Simulation summary

r2SCAN gives RbInS2 in R-3m a calculated density of 4.318 g/cm3, a ⟨dNN⟩ of 2.829 Å, a lattice constant a of 3.929 Å, a unit-cell parameter c of 22.82 Å and an average distance from the Rb site to its 6 nearest neighbors of 3.293 Å.
PBEsol predicts that AlCuTe2 in R-3m has a calculated density of 6.620 g/cm3, a ⟨dNN⟩ of 2.774 Å, a lattice constant a of 3.952 Å, a unit-cell parameter c of 19.23 Å and an average distance from the Cu site to its 6 nearest neighbors of 2.759 Å. Experiment gives AlCuTe2 (chalcopyrite, I-42d) a density of 5.5 g/cm³.
PBEsol gives NNaRb2 in C2 a calculated density of 2.954 g/cm3, a ⟨dNN⟩ of 2.728 Å, a lattice constant a of 9.180 Å, a b lattice parameter of 5.419 Å, a unit-cell parameter c of 4.699 Å and a lattice angle β of the conventional cell of 91.05 degrees.
HSE06 gives Br5Ca2IK2 in Amm2 a calculated density of 3.279 g/cm3, a ⟨dNN⟩ of 3.024 Å, a lattice constant a of 11.24 Å, a b lattice parameter of 4.298 Å, a unit-cell parameter c of 14.36 Å and a mean bond length at the Br site for 2-fold coordination of 2.920 Å.
r2SCAN predicts that HfO2 in Pa-3 has a calculated density of 10.18 g/cm3, a ⟨dNN⟩ of 2.106 Å, a lattice constant a of 5.160 Å and an average distance from the Hf site to its 6 nearest neighbors of 2.106 Å. Experiment gives HfO2 (tetragonal, P42/nmc) a density of 10 g/cm³.
r2SCAN predicts that ordered Rb0.5Li0.5I in Cmcm has a calculated density of 3.579 g/cm3, a ⟨dNN⟩ of 3.003 Å, a lattice constant a of 4.734 Å, a b lattice parameter of 16.23 Å, a unit-cell parameter c of 8.365 Å and an average distance from the I site to its 2 nearest neighbors of 2.773 Å.
HSE06 predicts that Mg2NbO6Sc in Fm-3m has a calculated density of 3.791 g/cm3, a ⟨dNN⟩ of 2.118 Å, a lattice constant a of 7.910 Å and an average distance from the Mg site to its 12 nearest neighbors of 2.797 Å.
r2SCAN gives Ga4NP2Bi in Pmm2 a calculated density of 5.796 g/cm3 and a ⟨dNN⟩ of 2.274 Å.
r2SCAN gives SrCuPF in P4/nmm a calculated density of 4.878 g/cm3, a ⟨dNN⟩ of 2.402 Å, a lattice constant a of 4.002 Å, a unit-cell parameter c of 8.551 Å and an average distance from the P site to its 4 nearest neighbors of 2.339 Å.
r2SCAN predicts that ordered HgSe0.5Te0.5 in Pmm2 has a calculated density of 7.773 g/cm3, a ⟨dNN⟩ of 2.743 Å, a lattice constant a of 4.527 Å, a b lattice parameter of 4.527 Å, a unit-cell parameter c of 19.00 Å and an average distance from the Hg site to its 4 nearest neighbors of 2.764 Å.
r2SCAN predicts that K3O4Cl in I4/mmm has a calculated density of 2.172 g/cm3, a ⟨dNN⟩ of 2.002 Å, a lattice constant a of 4.120 Å, a unit-cell parameter c of 19.53 Å and an average distance from the Cl site to its 6 nearest neighbors of 3.011 Å.
r2SCAN gives AlAu2BSe4 in I-4 a calculated density of 7.220 g/cm3, a ⟨dNN⟩ of 2.256 Å, a lattice constant a of 5.740 Å, a unit-cell parameter c of 10.44 Å and an average distance from the Au site to its 4 nearest neighbors of 2.612 Å.